{"formula": "zinc blende indium mononitride", "case": "(110)-oriented surface, 7.1 Å thin film", "xc": "PET-MAD-S 1.6 (machine-learned potential)", "E_surf [J/m^2]": 1.49}
{"formula": "intermetallic MnFeCo2", "sg": "P4mm", "case": "(110)-oriented surface, 3.4 Å thin film", "xc": "PBEsol", "E_surf [J/m^2]": 2.97}
{"formula": "orthorhombic nickel monosilicide", "sg": "Pnma", "case": "(001)-oriented surface, 11.0 Å thin film", "xc": "MACE-MPA-0 (machine-learned potential)", "E_surf [J/m^2]": 1.89}
{"formula": "CN2Ti3", "sg": "P-3m1", "case": "(10-10)-oriented surface, 10.4 Å thin film", "xc": "LDA", "remark": "doubtful: it includes the strain energy of another functional's geometry", "E_surf [J/m^2]": 3.64}
{"formula": "ordered AlP0.5As0.5", "sg": "P3m1", "case": "(11-20)-oriented surface, 9.9 Å thin film", "xc": "PBEsol", "remark": "doubtful: it includes the strain energy of another functional's geometry", "E_surf [J/m^2]": 0.79}
{"formula": "intermetallic MgPb", "sg": "Pmma", "case": "(001)-oriented surface, 16.0 Å thin film", "xc": "MACE-MPA-0 (machine-learned potential)", "E_surf [J/m^2]": 0.37}
{"formula": "CdZn2S2Se", "sg": "I-4m2", "case": "(100) surface, 5.9 Å film", "xc": "r2SCAN", "E_surf [J/m^2]": 0.50}
{"formula": "WZ indium monoarsenide", "case": "(10-10)-oriented surface, 11.2 Å thin film", "xc": "PBEsol", "E_surf [J/m^2]": 0.47, "observed": "InAs (F-43m): surface energy 0.43 J/m² (single crystal, (110) face, indentation)"}
{"formula": "ordered Ta0.5Nb0.5P", "sg": "Imm2", "case": "(100)-oriented surface, 5.0 Å thin film", "xc": "PBEsol", "E_surf [J/m^2]": 3.02}
{"formula": "sodium lanthanum oxide", "sg": "I41/amd", "case": "(001)-oriented surface, 11.4 Å thin film", "xc": "PBEsol", "E_surf [J/m^2]": 0.50}
{"formula": "mercury(II) selenide", "sg": "P3221", "case": "(10-10)-oriented surface, 12.4 Å thin film", "xc": "PBEsol", "remark": "doubtful: it includes the strain energy of another functional's geometry", "E_surf [J/m^2]": 0.31}
{"formula": "CGeSi2", "sg": "Pmn21", "case": "(100)-oriented surface, 6.9 Å thin film", "xc": "PBE", "E_surf [J/m^2]": 1.04}
{"formula": "ordered PbS0.5Se0.5", "sg": "R-3m", "case": "(11-20)-oriented surface, 4.3 Å thin film", "xc": "PBE", "E_surf [J/m^2]": 0.18}
{"formula": "alpha-LiNOSi", "case": "(100)-oriented surface, 7.8 Å thin film", "xc": "PET-OMat-S+D3(BJ) (machine-learned potential)", "E_surf [J/m^2]": 1.95}
{"formula": "tantalum iron phosphide (TaFeP)", "sg": "Pnma", "case": "(001)-oriented surface, 13.7 Å thin film", "xc": "PBEsol", "remark": "doubtful", "E_surf [J/m^2]": 3.35}
{"formula": "ordered Ga0.2Al0.8Sb", "sg": "R3m", "case": "(11-20)-oriented surface, 6.5 Å thin film", "xc": "PBEsol", "E_surf [J/m^2]": 0.64}